{"formula": "Ir2VScSb2", "sg": "Pmn2_1, #31", "xc": "r2SCAN meta-GGA", "shear modulus μ [GPa]": 66.5, "Young modulus [GPa]": 175, "lateral contraction ratio ν": 0.31, "mass per unit volume [g/cm3]": 10.2, "bulk modulus under hydrostatic loading [GPa]": 157, "Ranganathan–Ostoja-Starzewski anisotropy index": 0.03}
{"formula": "C7H3OClF2", "sg": "P-1", "xc": "r2SCAN+rVV10", "shear modulus μ [GPa]": 5.9, "Young modulus [GPa]": 15.4, "lateral contraction ratio ν": 0.30, "mass per unit volume [g/cm3]": 1.83, "bulk modulus under hydrostatic loading [GPa]": 12.1, "Ranganathan–Ostoja-Starzewski anisotropy index": 6.1}
{"formula": "Sr2Zn4Ge3Bi", "sg": "P-4m2, #115", "xc": "r2SCAN meta-GGA", "shear modulus μ [GPa]": 25.3, "Young modulus [GPa]": 66.4, "lateral contraction ratio ν": 0.31, "mass per unit volume [g/cm3]": 6.50, "bulk modulus under hydrostatic loading [GPa]": 59.3, "Ranganathan–Ostoja-Starzewski anisotropy index": 0.66}
{"formula": "Au6AlGe2", "sg": "C2/m", "xc": "r2SCAN meta-GGA", "shear modulus μ [GPa]": 15.7, "Young modulus [GPa]": 44.8, "lateral contraction ratio ν": 0.42, "mass per unit volume [g/cm3]": 13.7, "bulk modulus under hydrostatic loading [GPa]": 92.1, "Ranganathan–Ostoja-Starzewski anisotropy index": 2.9}
{"formula": "anti-bixbyite Mg3P2", "xc": "r2SCAN meta-GGA", "shear modulus μ [GPa]": 35.6, "Young modulus [GPa]": 89.6, "lateral contraction ratio ν": 0.26, "mass per unit volume [g/cm3]": 2.07, "bulk modulus under hydrostatic loading [GPa]": 61.7, "Ranganathan–Ostoja-Starzewski anisotropy index": 0.26, "experiment": "density = 2.1 g/cm³"}
{"formula": "Fe2(HPO3)F2", "sg": "Pnma", "xc": "r2SCAN+U", "shear modulus μ [GPa]": 36.1, "Young modulus [GPa]": 93.7, "lateral contraction ratio ν": 0.30, "mass per unit volume [g/cm3]": 3.76, "bulk modulus under hydrostatic loading [GPa]": 74.5, "Ranganathan–Ostoja-Starzewski anisotropy index": 0.42}
{"formula": "Cs7Au5O2", "sg": "Immm", "xc": "r2SCAN meta-GGA", "shear modulus μ [GPa]": 8.2, "Young modulus [GPa]": 21.2, "lateral contraction ratio ν": 0.28, "mass per unit volume [g/cm3]": 6.44, "bulk modulus under hydrostatic loading [GPa]": 16.0, "Ranganathan–Ostoja-Starzewski anisotropy index": 0.71}
{"formula": "Al4AuPd3", "sg": "R3, #146", "xc": "r2SCAN meta-GGA", "shear modulus μ [GPa]": 71.0, "Young modulus [GPa]": 186, "lateral contraction ratio ν": 0.31, "mass per unit volume [g/cm3]": 8.76, "bulk modulus under hydrostatic loading [GPa]": 161, "Ranganathan–Ostoja-Starzewski anisotropy index": 0.05}
{"formula": "C12H30N2O14", "sg": "P-1, #2", "xc": "r2SCAN+rVV10", "shear modulus μ [GPa]": 5.4, "Young modulus [GPa]": 14.1, "lateral contraction ratio ν": 0.31, "mass per unit volume [g/cm3]": 1.51, "bulk modulus under hydrostatic loading [GPa]": 12.0, "Ranganathan–Ostoja-Starzewski anisotropy index": 1.4}
{"formula": "MgNi6ZnN2", "sg": "Fm-3m", "xc": "r2SCAN meta-GGA", "shear modulus μ [GPa]": 72.3, "Young modulus [GPa]": 194, "lateral contraction ratio ν": 0.34, "mass per unit volume [g/cm3]": 7.40, "bulk modulus under hydrostatic loading [GPa]": 202, "Ranganathan–Ostoja-Starzewski anisotropy index": 0.54}
{"formula": "Ba2LaVO6", "sg": "Fm-3m", "xc": "r2SCAN meta-GGA", "shear modulus μ [GPa]": 51.3, "Young modulus [GPa]": 137, "lateral contraction ratio ν": 0.33, "mass per unit volume [g/cm3]": 6.11, "bulk modulus under hydrostatic loading [GPa]": 138, "Ranganathan–Ostoja-Starzewski anisotropy index": 1.2}
{"formula": "NiSc2GeSi", "sg": "C2/m, #12", "xc": "r2SCAN meta-GGA", "shear modulus μ [GPa]": 72.4, "Young modulus [GPa]": 181, "lateral contraction ratio ν": 0.25, "mass per unit volume [g/cm3]": 5.03, "bulk modulus under hydrostatic loading [GPa]": 120, "Ranganathan–Ostoja-Starzewski anisotropy index": 0.08}